First-principles data

binary-encounter-Bethe (BEB) theory on G0W0 levels//ωB97X-D3(BJ) run on gaseous SnCl4(py), name: tetrachloro(pyridine)tin (remark: this method missed its lab check) finished: peak total electron-impact ionization cross section = 30.1 Å²
ωB97M-V/SMD//B3LYP-D4 with 12 explicit outer waters run on reaction [Pt(C₃H₃O₄)(H₂O)₃]⁺ ⇌ [Pt(C₃H₂O₄)(H₂O)₂] + H₂O + H⁺ in aqueous solution, ligand, in any protonation state: malonate (remark: this method missed its lab check; the method's mean absolute error on like measurements is 1.6 log units) finished: pKa at 25 °C = -1.6, standard Gibbs energy of reaction at 25 °C = -9.0 kJ/mol
r²SCAN run on baddeleyite (zirconia), defect pair of Zr-site Ga and O-site Cl, charge -2, on the O site with 3 Zr at 2.05 to 2.16 Å, atom: Zr with 6 O at 2.10 to 2.30 Å, 1 Ga at 2.87 Å and 1 Cl at 2.88 Å, 2.1 Å from the defect finished: Bader charge of Zr (ground state) = 2.54 e, change in the Bader charge of Zr (from the perfect crystal) = -0.13 e
r²SCAN+rVV10 run on a free-standing (-111) film of 6 cation layers cut from monoclinic (P21/c) Hf0.5Zr0.5O2, Hf and Zr in alternate planes, with 2 H2O taken up on each face, doped with 1 Ti for Hf per 44 Å² cell, dopants in the outermost cation layer at the face with the higher vacuum level before doping (remark: not checked against measurements) finished: mean effective coordination number of Ti = 4.7, mean bond length of Ti = 1.949 Å, mean Bader charge of Ti = 2.32 e, mean change in the bond vectors far from the dopants = 0.00 Å
HSE run on silicon vacancy near the interface of HfO₂/SiO₂ on the (110) surface of Si, 0.8 Å into the Si from interface 1, the upper (110) face of Si against SiO2, at a site bonded to 1 O + 3 Si (remark: one site in one model; one charge is only metastable; includes a wider rearrangement of the stack; the carrier is trapped on other atoms nearby; this method missed its lab check) finished: vertical level above valence band of Si (charge -1 to 0) = 1.12 eV, relaxation energy after the vertical transition (charge -1 to 0) = 0.20 eV, mass-weighted displacement ΔQ between the charge states (0/-1) = 2.5 amu^½ Å
HISS run on Si vacancy containing 4 H atoms close to the interface between Si₃N₄ and the underlying Si(001), distance from interface 1 into the Si: 3.8 Å (remark: one site in one model; the defect moves or rebonds away from this site; includes a wider rearrangement of the stack; not checked against measurements) finished: binding energy (positive if bound) relative to 4 free H atoms (Fermi level at the CBM of Si) = 11.80 eV
PBEsol on rescaled r²SCAN geometries run on molybdenum [#229], complex of substitutional Ru_Mo with off-centre F_Mo, 108 atoms in the defect-free supercell (remark: not checked against measurements; may include binding to the vacancy beside F; only an order of magnitude, with no vibrational entropy) finished: log10 of the equilibrium pairing constant (the pairs' concentration over the product of the lone atoms', all per host atom, in dilute solution at 100 °C) = 5.9, log10 of the equilibrium pairing constant (the pairs' concentration over the product of the lone atoms', all per host atom, in dilute solution at 400 °C) = 3.7
PBEsol with a finer k-mesh on r²SCAN+rVV10 geometries run on ferroelectric o-phase (Pca21) Hf₀.₅Zr₀.₅O₂ (001) layer between two grounded Ni (110) contacts, single-domain ordered-alloy film of 8 cation layers, abrupt interfaces, fcc-Ni coherently strained to the film, cubic fluorite as the polarization reference (remark: the same calculation in r2SCAN+rVV10 missed its lab check; includes any change in the interface's bonding) finished: change in the electron barrier on polarization switching (pointing away from the electrode minus toward it) = -0.88 eV